DFT results

Task: estimate the PBEsol result for the (110) face of CsCl-type MnV (film thickness 8.0 Å) (remark: doubtful).
Answer: E_vac − EF 4.88 eV

Q: What does r²SCAN give for the (100) face of costibite cobalt antimony sulfide (Pmn21, No. 31) (film thickness 7.2 Å)?
A: The E_vac − EF is 4.89 eV.

Task: estimate the PBE+D3(BJ) result for the (001) surface of Cu2As (P4/nmm) (5.9 Å film).
Answer: E_vac − EF 4.89 eV

Task: estimate the r²SCAN result for the (010) face of FeB-type titanium monosilicide (Pnma, No. 62) (film thickness 9.1 Å).
Answer: E_vac − EF 3.91 eV

Q: What does PBEsol give for the (110) face of CoFe2Mn (P4/mmm, No. 123) (film thickness 5.9 Å)?
A: The E_vac − EF is 4.84 eV.

Task: estimate the r²SCAN result for the (001) face of AgAl5 (P2/m, No. 10) (film thickness 20.8 Å).
Answer: E_vac − EF 4.05 eV

Q: What does PBE give for the (010) face of ordered Hf0.5Ti1.5N (Amm2, No. 38) (film thickness 13.9 Å)?
A: The E_vac − EF is 3.56 eV.

Task: estimate the r2SCAN+rVV10 result for the (11-20) face of AuGeY (P63mc, No. 186) (film thickness 6.6 Å).
Answer: E_vac − EF 4.28 eV